Calculations on Mo(C6H6)2 adsorbed on a full inhibitor layer of acetic acid (bound by AcOH + OH* → C2H3O2* + H2O; 3.4 per nm²), less one molecule per cell, on amorphous SiO2 surface bearing 4.1 OH groups per nm² (1.45 nm² surface unit cell) with r2SCAN+rVV10 (remark: not checked against measurements; a structure isn't fully relaxed; one patch of a glass that a learned potential made; the slab has a lower form) yield a molecular adsorption energy (negative if bound) of -0.58 eV.